First-principles data

Compound & Space group & Case & Theory & Remark & Result \\
\hline
a-In–Ga–Zn–O with cation ratio In:Ga:Zn = 1:4:1 & - & O atom (bonded to 3 Ga; 3.33 Å from the defect) at an O vacancy (charge +2; the missing O was bonded to 1 In and 2 Ga; nearest metals Ga at 2.6 Å, In at 2.6 Å, Ga at 2.8 Å, Ga at 3.0 Å and Ga at 3.2 Å) & r²SCAN & not checked against measurements; a learned potential made the glass; without the cell's charged background, about 0.2 eV higher per unit of positive charge; with the core hole its sign may differ & initial-state O 1s binding-energy shift (relative to its element's mean in the defect-free film) -0.27 eV; initial-state O 1s binding-energy shift (relative to the same atom without the defect) 0.14 eV \\
N$_{2}$H$_{4}$ adsorbed on the Mo(110) surface precovered with 1.8 × 10^14 CH$_{2}$CHCHCH$_{2}$/cm² & - & periodic surface cell of 1.12 square nanometres & rev-vdW-DF2 & the layer has a lower arrangement that the search missed & shortest bond from adsorbate N to surface Mo 2.30 Å; longest N-H bond length within the adsorbate 1.04 Å; N-N bond length within the adsorbate 1.46 Å \\
gas-phase protolysis YCp3 + N2H4 → Y(NH2NH)Cp2 + CpH & - & - & r2SCAN-D4//ωB97X-D3(BJ) & the same calculation in ωB97M-V missed its lab check on activation energies; the saddle lies below the separated products & activation enthalpy at 298 K (from separated reactants, singlet path) 22.9 kJ/mol \\
GaN (gallium(III) nitride) & - & F–Sn complex (F$_{i}$–Sn$_{Ga}$), charge +1, spin 1/2, about C1 symmetry, nucleus: Ga with 4 N at 1.89 to 1.95 Å, 1.89 Å from the atom with the most spin & HSE06 & the isotropic part lacks core polarization & principal ⁶⁹Ga hyperfine value (smallest in size) -102 MHz; principal ⁶⁹Ga hyperfine value (middle in size) -108 MHz; principal ⁶⁹Ga hyperfine value (largest in size) -110 MHz \\
Cd-doped GaP (F-43m, 6.25% of Ga sites substituted, 1.5×10²¹ cm⁻³) & - & neutral dopants arranged periodically, fixed undoped r2SCAN cell, without spin-orbit interaction & HSE06 on r2SCAN geometries & this method missed its lab check & calculated change in the band gap on doping (between the host-like band edges) -0.086 eV \\
Ge-substituted InSb (F-43m, 3.12% Ge occupancy on the Sb site, 4.5×10²⁰ cm⁻³) & - & periodically arranged neutral impurities, cell dimensions from r2SCAN+rVV10 for the undoped crystal, no spin-orbit interaction & TASK on r2SCAN geometries & the same calculation in HSE06 missed its lab check & calculated change in the band gap on doping (between the host-like band edges) -0.032 eV \\
dissociation of adsorbed SiH$_{2}$I$_{2}$ into adsorbed SiHI$_{2}$ and adsorbed H on the Si-terminated (011) surface of MnP-type RhSi (b < a < c setting) precovered with 10.1 F per nm² & - & periodic surface cell of 1.58 square nanometres & optB88-vdW//rev-vdW-DF2 & the same calculation in rev-vdW-DF2 missed its lab check on clean surfaces' barriers; the layer has a lower arrangement that the search missed; the barrier may be too high, as the path starts above the reactants' lowest state; the surface itself rearranges; counts from the reactant's rearranged layer; the top may be too high, as its layer is in a higher form than the reactant's; may include a further rebuilding of the surface; the clean surface's value is doubtful & energy of the transition state less that on the clean surface, both relative to the gas 1.40 eV \\
a-In–Ga–Zn–O with cation ratio In:Ga:Zn = 3:2:1 & - & O atom (bonded to 2 In and 1 Ga; 1.71 Å from the defect) at interstitial H (charge -1; as a hydroxyl; nearest metals In at 2.5 Å, In at 2.6 Å, Ga at 2.6 Å, In at 2.6 Å and In at 2.8 Å) & HSE06 on r2SCAN geometries & such values missed their lab check; a learned potential made the glass; it may ionize in a larger cell; metals trap two of the electrons, and in HSE06 such forms are almost never as stable as charge +1 & quadrupole coupling C_Q of ¹⁷O 4.97 MHz \\
magnesium diffusion along the Σ5 (310)[001] symmetric tilt grain boundary in fcc copper & - & - & r²SCAN & this method missed its lab check & activation energy including any defect formation (along [1-30]) 1.76 eV \\
NO adsorbed on Ru(0001) precovered with 2.9 PF3 per nm² & - & 1.02 nm² cell & rev-vdW-DF2 & this method missed its lab check on clean surfaces & adsorption energy (negative if bound) -2.83 eV; change in adsorption energy from the clean surface (positive if weaker) 0.04 eV \\
Si (silicon) & - & N–Sb complex (N$_{i}$–Sb$_{Si}$), lowest-energy configuration for each charge state & HSE06 & - & lowest principal value of the elastic dipole (positive if it expands the crystal) (charge +1, Fermi level at the valence band top) 0.1 eV; middle principal value of the elastic dipole (positive if it expands the crystal) (charge +1, Fermi level at the valence band top) 11.3 eV; highest principal value of the elastic dipole (positive if it expands the crystal) (charge +1, Fermi level at the valence band top) 19.8 eV \\
WC (tungsten carbide) & P-6m2 & interstitial F diffusion, pathway passes through substitutional F on the C site, with the C atom kicked out & r2SCAN+rVV10 on rescaled r2SCAN geometries & not checked against measurements; a lower path may have been missed & migration barrier for diffusion in three dimensions (without zero-point energy) 3.67 eV; migration barrier for diffusion in three dimensions (with zero-point energy from r2SCAN) 3.62 eV \\
hydroxylated monoclinic HfO2(-111), with 2.3 terminal OH and 2.3 bridging OH per nm² & - & reaction O-H* + GeBr4 → O-GeBr3* + HBr (first ligand exchange), 1.31 nm² cell & transition-state theory on HSE06-D3(BJ)//r2SCAN+rVV10 & r2SCAN+rVV10 missed its lab check on barriers; other bonds change too; the products lie above the transition state & log10 of the rate constant of crossing the barrier in s⁻¹ (from an intermediate, 100 °C) 3.5; log10 of the rate constant of crossing the barrier in s⁻¹ (from an intermediate, 200 °C) 5.7; log10 of the rate constant of crossing the barrier in s⁻¹ (from an intermediate, 300 °C) 7.1; log10 of the rate constant of crossing the barrier in s⁻¹ (from an intermediate, 400 °C) 8.1 \\
CHCCHCHCO/Ir(100) & - & - & optB88-vdW//rev-vdW-DF2 & the same calculation in rev-vdW-DF2 missed its lab check & formation energy (against CH4(g), H2O(g) and H2(g)) 4.19 eV \\
sodium interstitial in amorphous Zr$_{41}$Si$_{11}$N$_{48}$ & - & relaxed from the largest voids, site-averaged & r²SCAN & not checked against measurements; a learned potential made the glass & solution energy (against bulk Na) 0.30 eV \\
monoclinic gallia & - & S–Fe complex (S$_{O}$–Fe$_{Ga}$), charge +2, spin 5/2, on the O site with 3 Ga at a mean 1.91 Å and the Ga site with 6 O at a mean 2.00 Å, about C1 symmetry, nucleus: Fe with 5 O at 1.94 to 2.10 Å and 1 S at 2.63 Å, part of the defect and with the most spin & HSE06 & transition-metal guests' couplings missed their lab check; the orbital term is left out, and may be large & principal ⁵⁷Fe hyperfine value (smallest in size) -19.3 MHz; principal ⁵⁷Fe hyperfine value (middle in size) -19.5 MHz; principal ⁵⁷Fe hyperfine value (largest in size) -19.8 MHz; core-polarization part of the isotropic ⁵⁷Fe hyperfine coupling -29.5 MHz \\
NH-terminated TiN(111) (1 ML of NH on the sites of the next N layer) & - & C atom (bonded to O, and to N of the surface) of intact adsorbed CO, at a coverage of 1.08/nm² & r2SCAN+rVV10 & an idealized termination; a bond of the surface opens & bond length C-O 1.17 Å; bond length C-N (to the surface) 1.21 Å; height above the adsorbate-free surface's top heavy atom 1.3 Å \\
Pca2₁ HfO$_{2}$ with Ba on 3.12% and Mo on 3.12% of the cation sites & - & zero stress, one Hf$_{30}$BaMoO$_{64}$ SQS supercell, coherent switching path through the t-phase & PBEsol & not checked against measurements & switching barrier 51.4 meV per formula unit; energy of the reversed state relative to the start, with the dopants left in place -12.4 meV per formula unit; spontaneous polarization (half the charge switched along c) 52.5 μC/cm² \\
GaAs (gallium(III) arsenide) & F-43m & Li interstitial at the Ga-core 30° Shockley partial dislocation, Burgers vector 1/6⟨112⟩, line along ⟨110⟩, glide plane (111), core structure: glide set, with its core atoms paired along the line, one defect per 16.0 Å of line & r²SCAN & - & distance from Li to its nearest atom (at the core, charge +1) 2.81 Å; Löwdin charge of Li (at the core, charge +1) 0.78 e; distance of its best site from the core's centre (charge +1) 0.9 Å; excess Voronoi volume of its best site in the clean core (charge +1) 2.7 % \\
galena (PbS) & Fm-3m & Sn on S's site & r2SCAN+rVV10 & this charge state isn't settled & distance from the Sn atom to its nearest neighbour, Pb (charge 0) 3.01 Å; displacement of the Sn atom from the lattice site (charge 0) 0.00 Å \\
HfS2 & P-3m1 & 1T polytype, in tension along [10-10], other stresses relaxed & r2SCAN+rVV10 & - & true tensile stress (at 1% tensile strain) 1.44 GPa; true tensile stress (at 2.5% tensile strain) 3.51 GPa; true tensile stress (at 5% tensile strain) 6.69 GPa; true tensile stress (at 7.5% tensile strain) 9.57 GPa; true tensile stress (at 10% tensile strain) 12.1 GPa; true tensile stress (at 12.5% tensile strain) 14.2 GPa \\
amorphous In-Zn oxide (In:Zn = 1:5) & - & Zn atom (neighbours O at 1.89, 1.90, 1.91 and 2.26 Å; nearest metal Zn at 2.89 Å; 2.17 Å from the defect) at interstitial H (charge +1; as a hydroxyl; nearest metals Zn at 2.2 Å, Zn at 2.4 Å, Zn at 2.4 Å, Zn at 2.7 Å and In at 2.7 Å) & LAK ΔSCF on r2SCAN geometries & not checked against measurements; a learned potential made the glass; includes a lasting rearrangement of the glass; without the cell's charged background, about 0.2 eV higher per unit of positive charge & core-level Zn 2p binding-energy shift (relative to its element's mean in the defect-free film) 0.36 eV \\
4H-SiC & P63mc & Mg on Si's site next to Ti on Si's site, 4H polytype, charge 0, spin 1, on the quasi-cubic site of Si and the quasi-cubic site of Si, about C1 symmetry, nucleus: Si with 4 C at 1.84 to 1.88 Å, 3.78 Å from the atom with the most spin & PBEsol on HSE06 geometries & the ground state is unsure; the isotropic part lacks core polarization & isotropic ²⁹Si hyperfine coupling a 8.36 MHz; axial ²⁹Si hyperfine coupling b (A∥ = a + 2b) 0.20 MHz \\
α-cristobalite SiO$_{2}$(101) at a single-silanol coverage of 4.9 groups/nm² & - & etch step (*O)SiF3 + HCl(g) + H2O(g) → *OH + H2O(g) + SiClF3(g) (HCl breaking the last Si-O back bond, with H2O as the proton's relay; once the site has reacted with 2 HF), lateral cell size: 1.63 nm² & HSE06-D3(BJ)//r2SCAN+rVV10 with a CCSD(T) cluster correction & r2SCAN+rVV10 missed its lab check on barriers; a higher saddle may lie on the way; a proton is already shared or passed in the adsorbed state; the saddle covers only a later part of the step; the saddle may be that of another motion & activation barrier (from the adsorbed state) 1.18 eV; overall barrier (largest rise from any state to a later one, desorption included) 1.54 eV \\